{"formula": "YSc2GaO", "sg": "P4/mmm", "xc": "DFT (r2SCAN)", "electrons per atom (filled shells, Y 4d)": 2.2, "band centre from the Fermi level (filled shells, Y 4d) [eV]": -2.60, "electrons per atom (filled shells, Sc 3d)": 1.8, "band centre from the Fermi level (filled shells, Sc 3d) [eV]": -2.07, "electrons per atom (filled shells, Ga 4s)": 1.2, "band centre from the Fermi level (filled shells, Ga 4s) [eV]": -6.76}
{"formula": "jeremejevite (Al6(BO3)5F3)", "xc": "DFT (r2SCAN)", "electrons per atom (filled shells, F 2p)": 5.7, "band centre from the valence band top (filled shells, F 2p) [eV]": -3.53}
{"formula": "C16H13NO7Zn", "sg": "P-1, No. 2", "xc": "r2SCAN+rVV10", "electrons per atom (filled shells, N 2p)": 3.2, "band centre from the valence band top (filled shells, N 2p) [eV]": -5.37, "electrons per atom (filled shells, H 1s)": 0.6, "band centre from the valence band top (filled shells, H 1s) [eV]": -6.27, "electrons per atom (filled shells, Zn 3d)": 9.9, "band centre from the valence band top (filled shells, Zn 3d) [eV]": -5.00}
{"formula": "Cs4HBr2F", "sg": "P2/m, No. 10", "xc": "r2SCAN+rVV10", "electrons per atom (filled shells, Cs 5p)": 6.0, "band centre from the valence band top (filled shells, Cs 5p) [eV]": -7.94, "electrons per atom (filled shells, H 1s)": 1.6, "band centre from the valence band top (filled shells, H 1s) [eV]": -0.11, "electrons per atom (filled shells, Br 4p)": 5.8, "band centre from the valence band top (filled shells, Br 4p) [eV]": -1.89}
{"formula": "ordered PbZr0.5Ti0.5O3", "sg": "Cc, No. 9", "xc": "DFT (r2SCAN)", "electrons per atom (filled shells, Pb 6s)": 1.8, "band centre from the valence band top (filled shells, Pb 6s) [eV]": -5.49, "electrons per atom (filled shells, Pb 6p)": 0.9, "band centre from the valence band top (filled shells, Pb 6p) [eV]": -3.09, "electrons per atom (filled shells, Zr 4d)": 1.8, "band centre from the valence band top (filled shells, Zr 4d) [eV]": -3.44}
{"formula": "Ti-Sn-Bi compound Ti8Sn2Bi", "sg": "C2/m, No. 12", "xc": "DFT (r2SCAN)", "electrons per atom (filled shells, Bi 6s)": 1.6, "band centre from the Fermi level (filled shells, Bi 6s) [eV]": -12.16, "electrons per atom (filled shells, Bi 6p)": 3.7, "band centre from the Fermi level (filled shells, Bi 6p) [eV]": -3.96}
{"formula": "NiSbO4", "sg": "I41md, No. 109", "xc": "r2SCAN+U", "electrons per atom (filled shells, Ni 3d)": 8.0, "band centre from the Fermi level (filled shells, Ni 3d) [eV]": -3.69, "electrons per atom (filled shells, Sb 5s)": 0.7, "band centre from the Fermi level (filled shells, Sb 5s) [eV]": -9.02, "electrons per atom (filled shells, Sb 5p)": 1.0, "band centre from the Fermi level (filled shells, Sb 5p) [eV]": -5.71}
{"formula": "HfGeVO6", "sg": "P42nm, No. 102", "xc": "r2SCAN+U", "electrons per atom (filled shells, Hf 5d)": 1.6, "band centre from the valence band top (filled shells, Hf 5d) [eV]": -4.01, "electrons per atom (filled shells, Ge 4s)": 0.6, "band centre from the valence band top (filled shells, Ge 4s) [eV]": -8.16, "electrons per atom (filled shells, Ge 4p)": 0.9, "band centre from the valence band top (filled shells, Ge 4p) [eV]": -5.34}
{"formula": "Ta-Mo-Ir compound TaMoIr6", "sg": "P-6m2, No. 187", "xc": "DFT (r2SCAN)", "electrons per atom (filled shells, Ta 5d)": 3.9, "band centre from the Fermi level (filled shells, Ta 5d) [eV]": -3.82, "electrons per atom (filled shells, Mo 4d)": 5.2, "band centre from the Fermi level (filled shells, Mo 4d) [eV]": -3.64, "electrons per atom (filled shells, Ir 5d)": 7.8, "band centre from the Fermi level (filled shells, Ir 5d) [eV]": -3.93}
{"formula": "Ti2WRh9", "sg": "R3m", "xc": "DFT (r2SCAN)", "electrons per atom (filled shells, Ti 3d)": 2.7, "band centre from the Fermi level (filled shells, Ti 3d) [eV]": -2.34, "electrons per atom (filled shells, W 5d)": 4.8, "band centre from the Fermi level (filled shells, W 5d) [eV]": -3.27, "electrons per atom (filled shells, Rh 4d)": 8.2, "band centre from the Fermi level (filled shells, Rh 4d) [eV]": -3.02}
{"formula": "La-Pd-Ga compound La3Pd4Ga2", "sg": "C2/m, No. 12", "xc": "DFT (r2SCAN)", "electrons per atom (filled shells, Ga 4s)": 1.2, "band centre from the Fermi level (filled shells, Ga 4s) [eV]": -6.62, "electrons per atom (filled shells, Ga 4p)": 2.2, "band centre from the Fermi level (filled shells, Ga 4p) [eV]": -2.40}
{"formula": "Cs6PaO6", "sg": "R-3", "xc": "r2SCAN+rVV10", "electrons per atom (filled shells, O 2p)": 5.0, "band centre from the Fermi level (filled shells, O 2p) [eV]": -1.25}
{"formula": "Ba-In-Ga-Sn compound Ba2In3Ga4Sn", "sg": "P-4m2, No. 115", "xc": "DFT (r2SCAN)", "electrons per atom (filled shells, Ga 4s)": 1.2, "band centre from the Fermi level (filled shells, Ga 4s) [eV]": -6.31, "electrons per atom (filled shells, Ga 4p)": 2.3, "band centre from the Fermi level (filled shells, Ga 4p) [eV]": -3.04, "electrons per atom (filled shells, Sn 5s)": 1.4, "band centre from the Fermi level (filled shells, Sn 5s) [eV]": -7.19}
{"formula": "ScPd2Zn2", "sg": "C2/m", "xc": "DFT (r2SCAN)", "electrons per atom (filled shells, Sc 3d)": 1.9, "band centre from the Fermi level (filled shells, Sc 3d) [eV]": -2.58, "electrons per atom (filled shells, Pd 4d)": 9.4, "band centre from the Fermi level (filled shells, Pd 4d) [eV]": -3.50, "electrons per atom (filled shells, Zn 3d)": 10, "band centre from the Fermi level (filled shells, Zn 3d) [eV]": -7.46}
{"formula": "double perovskite Ca2InOsO6", "xc": "DFT (r2SCAN)", "electrons per atom (filled shells, In 5s)": 0.5, "band centre from the valence band top (filled shells, In 5s) [eV]": -6.80, "electrons per atom (filled shells, In 5p)": 0.7, "band centre from the valence band top (filled shells, In 5p) [eV]": -4.95, "electrons per atom (filled shells, Os 5d)": 5.2, "band centre from the valence band top (filled shells, Os 5d) [eV]": -4.43}
{"formula": "RbAlSiO4", "sg": "P63, No. 173", "xc": "DFT (r2SCAN)", "electrons per atom (filled shells, Rb 4p)": 5.9, "band centre from the valence band top (filled shells, Rb 4p) [eV]": -8.62, "electrons per atom (filled shells, Al 3p)": 0.7, "band centre from the valence band top (filled shells, Al 3p) [eV]": -3.69, "electrons per atom (filled shells, Si 3p)": 0.9, "band centre from the valence band top (filled shells, Si 3p) [eV]": -4.01}